Simulation summary

Crystal  Symmetry  System  Functional  Remark  Near-Fermi-level density of states (DOS, window half-width ≈ 0.4 eV) [states/eV per atom]
LaRhNiGa2  P4/nmm, No. 129  neutral Ga vacancy (V_Ga) (5-fold site), 30-atom cell  MS-B86bl  -  0.581
TiNb5C2N4  P1  O substituting for C (next to 6 Nb), 1 in 8  r²SCAN+D3(BJ)-ATM  -  0.367
Sr3Ni4Cu4  I-42m, No. 121  Ca incorporated on the Sr sublattice (Ca_Sr), 1 in 9  SG4  doubtful: the average over energy may be far from the value at the Fermi level itself, and can even change the other way  0.774
HfRhSn  P-62c, No. 190  neutral Sn vacancy (V_Sn), 36-atom cell  DFT-HSE06  -  0.337